a-InZnO (In:Zn = 1:1), O atom (bonded to 3 In and 1 Zn; 3.63 Å from the defect) at interstitial H (charge +1; as a hydroxyl; nearest metals In at 2.5 Å, In at 2.6 Å, In at 2.9 Å, In at 3.2 Å and Zn at 3.2 Å) / DFT (r2SCAN) (remark: not checked against measurements; a learned potential made the glass; includes a lasting rearrangement of the glass; without the cell's charged background, about 0.2 eV higher per unit of positive charge; with the core hole its sign may differ) / initial-state contribution to the O 1s binding energy shift from the average over O atoms in the defect-free film: 0.04 eV / initial-state oxygen 1s core-electron binding energy minus that of the same atom without the defect: -0.04 eV
3C-SiC, (V_{C}–V_{Si}) defect complex, most favourable atomic arrangement for each defect charge / DFT (r2SCAN) (remark: not checked against measurements) / lowest principal value of the elastic dipole tensor for q = -1, EF = E_VBM (positive = expansive): -7.2 eV / middle eigenvalue of the elastic dipole tensor, charge state -1, EF at the valence band maximum (positive for lattice expansion): 1.2 eV / elastic dipole tensor, max. principal value (q = -1, EF at VBM, > 0 for expansion): 1.4 eV
a shorted capacitor of wurtzite Al0.67Sc0.33N (0001) between Pt(111) electrodes, 8 cation planes thick, ordered alloy with zigzag chains of the rarer cation, fcc Pt strained to fit the film, abrupt single-domain model, with Al in place of all the outermost cations at its top interface / LDA on r2SCAN+rVV10 geometries (remark: not checked against measurements; such voltages were far off in lab checks, mostly with the wrong sign) / built-in voltage Vbi (top minus bottom electron barrier, D = 0): -0.03 V
Te-doped anatase TiO2 (1 Te replacing Ti per 16 f.u.), stress-free, space group P-4m2, the ideal anatase cell's axes a ≤ b, single domain at 0 K and fixed strain / DFT (PBEsol) (remark: the same calculation in r2SCAN+rVV10 missed its lab check; functionals give different space groups; the gap is narrow, which makes responses unsure) / lowest principal static dielectric constant: 33.5 / intermediate principal component of the diagonalized static dielectric tensor: 83.5 / largest principal component of the total (electronic + ionic) static dielectric tensor: 83.5